formula, symmetry, system, method, remark, result, experiment
hexagonal Na3Sb, P63/mmc, -, GGA-PBEsol, -, hole eff. mass (directional harmonic avg.) 0.184 mₑ, -
rock-salt INa, -, pressurized to 2 GPa, GGA-PBE, -, hole eff. mass (directional harmonic avg.) 0.723 mₑ; Hill shear modulus 11.12 GPa; polycrystalline Young's modulus (Hill) 28.91 GPa; elastic stiffness constant C11 49.94 GPa; elastic stiffness constant C12 11.16 GPa, "INa (Fm-3m) at ambient pressure: shear modulus = 8.4 GPa, Young's modulus = 22 GPa; INa (NaCl structure, Fm-3m) at ambient pressure: C11 = 30.25 GPa (single crystal, 298 K, adiabatic, ultrasonic); INa (NaCl type, Fm-3m) at ambient pressure: C12 = 8.9 GPa (single crystal, 298 K)"
zinc-blende CdSe, "F4̄3m, No. 216", -, WC, -, hole eff. mass (directional harmonic avg.) 0.122 mₑ, CdSe (P63mc): hole mass = 0.6 m_e
trigonal AlBNP, "P3m1, No. 156", -1% [112̄0] uniaxial strain, DFT-LDA, -, hole eff. mass (directional harmonic avg.) 0.402 mₑ; strain energy per atom 1.262 meV atom⁻¹; uniaxial stress (tension positive) -3.629 GPa, -
Cs2NaYCl6, Fm-3m, -, GGA-PBEsol, doubtful, hole eff. mass (directional harmonic avg.) 1.734 mₑ, -
zinc-blende OZn, -, -, PBE+SOC, -, hole eff. mass (directional harmonic avg.) 0.515 mₑ, OZn (P63mc): hole mass = 0.59 m_e (overall value)
cubic AuCs, "Pm3̄m, No. 221", -2.4% [001] uniaxial strain, r²SCAN, -, hole eff. mass (directional harmonic avg.) 0.177 mₑ, -
rock-salt SeSr, -, "+1.5% [001] uniaxial strain, lateral dimensions fixed", GGA-PBEsol, -, hole eff. mass (directional harmonic avg.) 0.407 mₑ; strain energy per atom 1.993 meV atom⁻¹; uniaxial stress (tension positive) 1.454 GPa, -